First-principles data

rev-vdW-DF2 run on adsorbed SiI2OCH(CH2N(CH3)2)(CH3) on the Ni/Si-terminated (111) surface of NiSi finished: shortest interfacial N–Si bond, adsorbate N to surface Si = 2.08 Å, shortest interfacial Si–Ni bond, adsorbate Si to surface Ni = 2.21 Å, shortest interfacial I–Si bond, adsorbate I to surface Si = 2.77 Å, longest C-C bond length in the adsorbate = 1.54 Å, maximum C-N bond length within the adsorbate = 1.50 Å, d_C–O of the adsorbed species = 1.44 Å